Task: estimate the transition-state theory on optB88-vdW//r²SCAN+rVV10 result for the reaction MoCl5 → MoCl4* + Cl* at a full inhibitor layer of ethanol (bound by EtOH → C2H5O* + ½ H2; 6.7 per nm²) on clean (100) surface of TiN (supercell area 1.78 nm², p_gas = 10 Pa) (remark: not checked against measurements; an unconfirmed saddle; each molecule is taken to wait as the bound ion; the adsorbed precursor is ionized, so this holds only at about one per cell; with estimated vibrations).
Answer: Arrhenius activation energy of the reaction from the adsorbed state at 400 °C 1.08 eV, base-10 logarithm of the unimolecular rate constant from the adsorbed state in s⁻¹ at 400 °C 2.7 and log10 of the forward turnover frequency in s⁻¹ at 400 °C, neglecting the reverse reaction -0.1

Q: What does HISS give for oxygen vacancy (V_O) in the vicinity of the Al2O3/GaN(0001) interface (1.1 Å into the amorphous Al2O3 from interface 1, the Ga face, (0001), of GaN against Al2O3, at a site bonded to 2 Al + 1 Ga, Fermi level at the VBM of GaN, against O2 molecules) (remark: one site in one model; not checked against measurements)?
A: The formation energy (q = 0) is 6.21 eV.

Task: estimate the ωB97M-V//r²SCAN+rVV10 result for SiH4 adsorbed on α-quartz SiO2(10-10) with 7.6 vicinal silanols per nm² (molecular adsorption, coverage 0.76 nm⁻²) (remark: the same calculation in r2SCAN+rVV10 missed its lab check).
Answer: adsorbate binding energy E_b (more negative = stronger binding) -0.24 eV

Task: estimate the r²SCAN+rVV10 on rescaled r²SCAN geometries result for Ti2CN (#141).
Answer: E_f -1.58 eV per atom

Q: What does harmonic transition-state theory on rev-vdW-DF2 give for the reaction Ru(Me-amd)2(CO)2* → Ru(Me-amd)2(CO)* + CO* on Ru/Si-terminated CsCl-type RuSi(110) (Me-amd: N,N'-dimethylacetamidinate) (remark: this method missed its lab check on barriers; no saddle, as the path falls straight to the products)?
A: The decadic logarithm of the forward rate coefficient in s⁻¹ at 200 °C is 10.1, the decadic logarithm of the forward rate coefficient in s⁻¹ at 300 °C is 10.0, the decadic logarithm of the forward rate coefficient in s⁻¹ at 400 °C is 10.0, the base-10 logarithm of the per-site reverse rate constant in s⁻¹ at 300 °C and unit coverages is -9.6 and the log10 of the fraction of gas-phase collisions with the surface that lead to reaction at 300 °C is -1.2.

Q: What does PBEsol ΔSCF on r²SCAN+rVV10 geometries give for a surface Mo atom (bonded to 2 O and 10 Mo, and to N of the adsorbate; 1.0 Å below the adsorbate-free surface's top heavy atom) beside intact adsorbed N2O on Mo(110), with half a layer of O in threefold hollows (2×1) (coverage 0.89 per nm²) (remark: at best metastable, as a reacted form is lower)?
A: The BE(Mo 3d5/2) relative to the Fermi edge with single-line experimental calibration is 228.38 eV and the ΔBE(Mo 3d5/2) vs. the substrate peak is 0.48 eV.

Task: estimate the r²SCAN result for a Ga vacancy near the interface of amorphous SiO2 on amorphous InGaZnO4 (model 2) (2.4 angstroms inside the InGaZnO4 (amorphous) from interface 1) (remark: one site in one model; the glass itself may hold the carrier; the defect moves or rebonds away from this site; includes a wider rearrangement of the stack; the same calculation in HSE06 missed its lab check).
Answer: +1/-1 trap level above the valence band edge of amorphous InGaZnO4 0.93 eV and -1/-3 trap level above the valence band edge of amorphous InGaZnO4 0.97 eV

Q: What does r²SCAN+rVV10//rev-vdW-DF2 give for Hf(HCl)(NH2)Cl3(a) → Hf(NH2)Cl3(a) + HCl(a), HfN(100), Hf/N termination (remark: the same calculation in rev-vdW-DF2 missed its lab check; the program warned about an electronic state; freeing the products takes more than this barrier; a reactant or product has no intact minimum)?
A: The E_a from the adsorbed reactant is 0.26 eV.

Q: What does optB88-vdW//r²SCAN+rVV10 give for the reaction O-H* + BCl3 → O-BCl2* + HCl on a-Si2N2O (NH2: 1.7 nm⁻², OH: 3.4 nm⁻², NH: 3.4 nm⁻²) (slab cell with a surface area of 1.18 nm²) (remark: not checked against measurements; its edge-sharing tetrahedra may be unusually reactive; one patch of a glass that a learned potential made; the slab has a lower form)?
A: The reaction energy including product desorption, relative to the separated reactants is -0.86 eV.

Q: What does PBEsol on rescaled r²SCAN geometries give for an unsupported 1.05-nm-thick nanosheet with (110) faces, made of RuAl (#221) (5-atomic-layer slab, ordered H adsorption on the top side at a coverage of 7.9 × 10¹⁴ atoms/cm², conduction along [001] at 300 K) (remark: not checked against measurements; functionals differ widely on its moments)?
A: The ballistic-limit G/W (chemical potential shift Δμ = -0.2 eV) is 14.8 G₀/nm, the ballistic-limit G/W (chemical potential shift Δμ = -0.1 eV) is 14.8 G₀/nm, the ballistic-limit G/W (chemical potential shift Δμ = +0.1 eV) is 13.5 G₀/nm and the ballistic-limit G/W (chemical potential shift Δμ = +0.2 eV) is 14.1 G₀/nm.

Task: estimate the HSE result for Cu on Hf's site in HfZrO4 (Pc) (net spin 1 μB at charge -2 and 0 μB at charge -3) (remark: the host also self-traps holes; such values missed their lab check).
Answer: emission bandwidth at 0 K for hole capture by a center of charge -3 0.49 eV

Q: What does r²SCAN give for an O atom (bonded to 1 Ga and 2 Zn; 2.91 Å from the defect) at an O vacancy (charge +2; the missing O was bonded to 1 In and 3 Ga; nearest metals Ga at 2.2 Å, In at 2.3 Å, Ga at 2.5 Å, Ga at 2.6 Å and Ga at 3.0 Å) in non-crystalline In–Ga–Zn oxide with [In]:[Ga]:[Zn] = 1:3:2 (remark: not checked against measurements; a learned potential made the glass; without the cell's charged background, about 0.2 eV higher per unit of positive charge; with the core hole its sign may differ)?
A: The initial-state ΔBE(O 1s) vs. the O mean in the defect-free film is -0.23 eV and the defect-induced initial-state shift in the O 1s binding energy of the same atom is -0.09 eV.

Task: estimate the r²SCAN+rVV10 result for anatase TiO2 with 2 Sc for Ti and 2 interstitial H in 8 formula units (lowest arrangement found, stress-free, space group P-1) (remark: not checked against measurements).
Answer: fractional contribution of oxygen to the valence band edge 0.97 and Ti contribution to the conduction band minimum 0.97

Q: What does harmonic transition-state theory on r²SCAN+rVV10//rev-vdW-DF2 give for decomposition of chemisorbed OH into hydrogen and oxygen adatoms on Ru(10-15) pre-covered with 8.9 oxygen atoms per nm² (lateral cell area: 1.35 nm²) (remark: the same calculation in rev-vdW-DF2 missed its lab check on clean surfaces' barriers; the layer rearranges into a higher form than its reference, and a lower one may exist; the barrier may be too high, as the path starts above the reactants' lowest state; the search may have missed a lower arrangement of the layer)?
A: The decadic logarithm of the forward rate coefficient in s⁻¹ at 200 °C is -1.0, the decadic logarithm of the forward rate coefficient in s⁻¹ at 300 °C is 1.4, the decadic logarithm of the forward rate coefficient in s⁻¹ at 400 °C is 3.1 and the base-10 logarithm of the per-site reverse rate constant in s⁻¹ at 300 °C and unit coverages is 6.9.

Task: estimate the r²SCAN+rVV10//rev-vdW-DF2 result for NH3 adsorbed on Ir(111) (remark: the same calculation in rev-vdW-DF2 missed its lab check on binding energies).
Answer: G_ads (harmonic), 10 Pa, 200 °C -0.31 eV, G_ads (harmonic), 10 Pa, 300 °C -0.09 eV and G_ads (harmonic), 10 Pa, 400 °C 0.13 eV

Task: estimate the ωB97X-D3(BJ) result for gaseous Ru(PF3)2⁺ (doublet, cation of: bis(trifluorophosphine)ruthenium).
Answer: zero-point energy 0.620 eV

Task: estimate the r²SCAN+rVV10 result for one Ti atom on free-standing pristine monolayer 1H-WSe2, at 6% biaxial tension (remark: this method missed its lab check).
Answer: −ΔE_ads at the most stable site, relative to the free atom 4.80 eV and relative energy of the deepest site (zero: Ti atom in its bulk) 0.08 eV

Q: What does RPBE on r²SCAN geometries give for Sb on Hf's site at the I2 stacking fault on (0001) in Hf (P63/mmc) (remark: not checked against measurements)?
A: The segregation energy at the site closest to the fault plane (negative = bound) is -0.477 eV.

Q: What does r²SCAN+rVV10 give for polar orthorhombic (Pca21) Hf0.5Zr0.5O2 with La on 6.25% of the cation sites and compensating vacancies on 1.56% of the O sites ((111) layer strained biaxially by +2%, random alloy modelled by a single Hf15Zr15La2O63 SQS, no domain walls, long axis as 1 and polarization direction as 3, fluorite taken as the nonpolar reference) (remark: not checked against measurements)?
A: The d33,f along the film normal is -2.16 pm/V.

Q: What does HSE06 (partly with r²SCAN force constants) + T-matrix and Boltzmann transport give for sodium replacing aluminum in wurtzite AlN (#186) (charge state -2, free-carrier scattering neglected, defect concentration 1 × 10²⁰ cm⁻³, directionally averaged) (remark: the same calculation in r2SCAN missed its lab check on dopants that give free carriers; the defect's scattering is probably a little low)?
A: The reduction in lattice thermal conductivity at 300 K is 49 % and the 300 K thermal resistivity rise due to defects is 2.8 m K/kW.

Q: What does r²SCAN+rVV10 give for the otherwise clean (10-10) surface of β-Si3N4 at an adsorbed HF coverage of 6.8 nm⁻² (A = 1.32 nm² per surface cell) (remark: a rebuilt layer, which a real surface needn't reach)?
A: The E_vac(modified) − E_vac(unmodified), each relative to the potential deep in the slab is -0.64 eV.

Task: estimate the transition-state theory on HSE06-D3(BJ)//r²SCAN+rVV10 result for the reaction O-H* + TiCl4 → O-TiCl3* + HCl on model native oxide of Cu: Cu2O(100), bridging OH coverage 5.6 per nm² (supercell area 1.43 nm², p_gas = 10 Pa) (remark: r2SCAN+rVV10 missed its lab check on sticking probabilities; includes a rearrangement of the surface; with estimated vibrations).
Answer: Arrhenius activation energy of the reaction from the adsorbed state at 250 °C 0.45 eV and base-10 logarithm of the unimolecular rate constant from the adsorbed state in s⁻¹ at 250 °C 8.0

Task: estimate the r²SCAN result for Mg on Zn's site next to interstitial H in wurtzite ZnO (P63mc) (charge +1) (remark: such values missed their lab check, which had only other elements).
Answer: average change in zinc 2p binding energy from its perfect-crystal value for 2 atoms 2.7 Å from the defect center (initial-state approximation) 0.64 eV, initial-state chemical shift of the zinc 2p binding energy for one atom 2.9 Å from the centre of the defect, referenced to the perfect lattice 1.33 eV, average change in zinc 2p binding energy from its perfect-crystal value for 2 atoms 4.2 Å from the defect center (initial-state approximation) 0.28 eV, initial-state chemical shift of the zinc 2p binding energy for one atom 4.8 Å from the centre of the defect, referenced to the perfect lattice 0.61 eV and average change in zinc 2p binding energy from its perfect-crystal value for 2 atoms 5.3 Å from the defect center (initial-state approximation) 0.60 eV

Q: What does r²SCAN with HSE06 band edges give for a substitutional bromine impurity in c-Si?
A: The lowest stable defect charge state is 0.00 e.

Q: What does RPBE//PBE0-D3(BJ) give for the gas-phase reaction HCHO → CO + H2 (remark: the same calculation in ωB97M-V missed its lab check on main-group barriers)?
A: The one-step enthalpy of activation, 298 K is 307.4 kJ mol⁻¹.

Q: What does LAK on r²SCAN geometries give for a Zn atom (bonded to 4 O; 2.86 Å from the defect) at an O vacancy (charge 0; the missing O was bonded to 1 In, 1 Ga and 2 Zn; nearest metals Ga at 1.7 Å, In at 1.9 Å, Zn at 2.4 Å, Zn at 2.9 Å and Zn at 2.9 Å) in non-crystalline In–Ga–Zn oxide with [In]:[Ga]:[Zn] = 3:1:2 (remark: such values missed their lab check; a learned potential made the glass; includes a lasting rearrangement of the glass)?
A: The ⁶⁷Zn quadrupole coupling constant (C_Q) is -18.6 MHz.

Task: estimate the ωB97M-V//ωB97X-D3(BJ) result for the CrBr2 + O⁺ + 2e⁻ channel in the electron ionization of gas-phase CrOBr2 (remark: not checked against measurements; unsure, as CCSD(T) disagrees).
Answer: thermochemical threshold E_th(0 K) 18.12 eV

Q: What does LDA give for an antiparallel HfSe2 bilayer undergoing an interlayer translation from the AbC AcB to the AbC BaC registry (in-plane lattice strained -2% along both axes, site letters run upward, cations lowercase and anions uppercase) (remark: not checked against measurements; rough, as the gap is nearly or fully closed)?
A: The Frenkel-Kontorova shear soliton energy is 0.626 eV/nm, the Frenkel-Kontorova tensile soliton energy is 0.911 eV/nm and the tensile domain wall thickness in the FK model is 6.45 nm.

Q: What does LDA give for 3-layer WS2 with AbA BcB CaC stacking (bottom-up stacking notation, uppercase anions, clamped-ion calculation in an external out-of-plane field D/ε0 (up is positive)) (remark: not checked against measurements)?
A: The out-of-plane electronic sheet polarizability divided by ε_0 (slope of the potential step as a function of field) is 15.52 Å.

Task: estimate the HISS result for missing O atom near the interface of amorphous HfO2 with amorphous InGa3Zn2O8 (site with 1 Ga, 1 Hf and 1 Zn neighbors in amorphous InGa3Zn2O8, 0.7 Å away from interface 1) (remark: one site in one model; one charge is only metastable; the glass itself may hold the carrier; a nearby site is lower; a lower state of another sort isn't counted; includes a wider rearrangement of the stack; not converged with the cell's size; a lower structure may be missing; the same calculation in HSE06 missed its lab check).
Answer: +2/+1 trap level above the valence band edge of amorphous InGa3Zn2O8 4.43 eV

Q: What does GGA-PBEsol give for wurtzite-structure AlN containing 25 at.% zinc and 25 at.% tin relative to total cations (stress-free, Al24Zn12Sn12N48 SQS supercell, one configuration, monodomain) (remark: not checked against measurements; the gap is narrow, which makes responses unsure)?
A: The elastic stiffness constant C11 is 289 GPa, the elastic stiffness constant C12 is 119 GPa, the elastic stiffness constant C13 is 97 GPa, the elastic stiffness constant C33 is 302 GPa and the elastic stiffness constant C44 is 75 GPa.

Task: estimate the PBE0-D3(BJ)//ωB97X-D3(BJ) result for an intermediate of the gas-phase ligand exchange Ir(MeCp)(cod) + AlH3 → IrH(cod) + AlH2(MeCp) (singlet, with both the old and the new bonds; cod: 1,5-cyclooctadiene) (remark: not checked against measurements).
Answer: enthalpy change from the free reactants at 298 K -84.3 kJ mol⁻¹